Simulation summary

Compound, Symmetry, Case, Method, Remark, Result
Y2ZnO4, C2/m, "Ga substituting for Zn, 1 in 4", DFT-r2SCAN, -, net spin magnetization integrated over the cell 1 μB; highest spin magnetic moment among all atomic sites 0.076 μB
chalcopyrite silver thiogallate, -, "Cu-on-Ga substitution, 1 of 8 replaced", DFT-PBEsol, "doubtful: the moment doesn't fit the electron count, so bands are partly filled on this k-mesh", net spin magnetization integrated over the cell 0.732 μB; highest spin magnetic moment among all atomic sites 0.112 μB
Ca3MnNiO6, R-3c, "neutral interstitial O, 44-atom supercell", EV93, not the ground state, net spin magnetization integrated over the cell 19.99 μB; highest spin magnetic moment among all atomic sites 2.686 μB
Zn3Al2O6, R3m, "neutral Zn vacancy defect (site 2 of 3), 44-atom supercell", r2SCAN+rVV10, -, net spin magnetization integrated over the cell 1.999 μB; highest spin magnetic moment among all atomic sites 0.445 μB
Hg4ZnSe5, I-4m2, "Ag substituting for Zn, 1 in 5", DFT-PBEsol, doubtful, net spin magnetization integrated over the cell 0.394 μB; highest spin magnetic moment among all atomic sites 0.046 μB
InGaSSe, R3m, "Co-on-In substitution (next to 1 Ga and 3 S), Co doping level: 12.5%", rVV10, -, net spin magnetization integrated over the cell 2 μB; highest spin magnetic moment among all atomic sites 1.740 μB
M-carbon (C), C2/m, "neutral Li interstitial, 32-atom supercell", AM05, "doubtful: the moment doesn't fit the electron count, so bands are partly filled on this k-mesh", net spin magnetization integrated over the cell 0.851 μB; highest spin magnetic moment among all atomic sites 0.191 μB
LiZnCl3, Cmc2_1, "Ga-on-Zn substitution, 1 of 6 replaced", r2SCAN+D3(BJ), -, net spin magnetization integrated over the cell 1 μB; highest spin magnetic moment among all atomic sites 0.319 μB
LiNiF3, R-3, "neutral Ni antisite on the Li site, 40-atom supercell", DFT-PBEsol, "doubtful: the moment doesn't fit the electron count, so bands are partly filled on this k-mesh", net spin magnetization integrated over the cell 1.447 μB; highest spin magnetic moment among all atomic sites 1.546 μB
CsLaTe2, R-3m, "neutral La vacancy defect, 28-atom supercell", PBEsol+SOC, "doubtful: the moment doesn't fit the electron count, so bands are partly filled on this k-mesh", net spin magnetization integrated over the cell 1.738 μB; highest spin magnetic moment among all atomic sites 0.126 μB; magnitude of the largest atomic orbital magnetic moment 0.029 μB
Zr2TiAl, Fm-3m, "Ta substituting for Zr, 1 in 16", DFT-HSE06, doubtful, net spin magnetization integrated over the cell 20.39 μB
BaSrMg2Bi4, I4mm, "Pb-on-Bi substitution (site 2 of 3), 1 of 20 replaced", DFT-r2SCAN, doubtful, net spin magnetization integrated over the cell 0.500 μB; highest spin magnetic moment among all atomic sites 0.038 μB
MgCd6S3Te4, R3m, "neutral Cd vacancy defect (site 3 of 6), 42-atom supercell", DFT-r2SCAN, "doubtful: the moment doesn't fit the electron count, so bands are partly filled on this k-mesh", net spin magnetization integrated over the cell 0.744 μB; highest spin magnetic moment among all atomic sites 0.113 μB
Fe2CoGe, F-43m, "Ru-on-Ge substitution, 1 of 8 replaced", EV93, doubtful, net spin magnetization integrated over the cell 44.76 μB
ilmenite-type nickel(II) titanate, -, "Si-on-Ti substitution, 1 of 8 replaced", DFT-r2SCAN, not the ground state, net spin magnetization integrated over the cell 16 μB; highest spin magnetic moment among all atomic sites 1.658 μB
titanium orthosilicate, F-43m, "Al-on-Ti substitution, 1 of 4 replaced", PBEsol+U, -, net spin magnetization integrated over the cell 0.984 μB; highest spin magnetic moment among all atomic sites 0.132 μB
Co2PtNi, P4/mmm, "neutral N interstitial, 32-atom supercell", DFT-HSE06, -, net spin magnetization integrated over the cell 42.55 μB; highest spin magnetic moment among all atomic sites 2.254 μB
ordered chalcopyrite zinc tin phosphide, -, "Ta-on-Zn substitution, 1 of 8 replaced", DFT-HSE06, doubtful, net spin magnetization integrated over the cell 1 μB; highest spin magnetic moment among all atomic sites 0.465 μB
thortveitite-type yttrium pyrosilicate, -, "Mo-on-Y substitution, 1 of 6 replaced", DFT-r2SCAN, -, net spin magnetization integrated over the cell 3 μB
δ-gallium(II) selenide, P6_3mc, "Al-on-Se substitution (site 3 of 4), 1 of 24 replaced", r2SCAN+D3(BJ), "doubtful: the moment doesn't fit the electron count, so bands are partly filled on this k-mesh", net spin magnetization integrated over the cell 0.750 μB; highest spin magnetic moment among all atomic sites 0.111 μB
silicon dioxide, C2, "Sb-on-Si substitution (site 4 of 4), Sb doping level: 5%", DFT (LDA), -, net spin magnetization integrated over the cell 1 μB; highest spin magnetic moment among all atomic sites 0.371 μB
alpha-tungsten(VI) oxide, P4/ncc, "Pt-on-W substitution, 1 of 8 replaced", DFT-HSE06, -, net spin magnetization integrated over the cell 2 μB; highest spin magnetic moment among all atomic sites 0.916 μB
Li2MnBr5, Cm, "Co-on-Mn substitution, 1 of 4 replaced", DFT-PBEsol, -, net spin magnetization integrated over the cell 2 μB; highest spin magnetic moment among all atomic sites 3.593 μB
Cd4Zn3S6Se, R3m, "neutral Cd vacancy defect (site 1 of 4), 42-atom supercell", DFT-PBEsol, doubtful, net spin magnetization integrated over the cell 0.486 μB; highest spin magnetic moment among all atomic sites 0.082 μB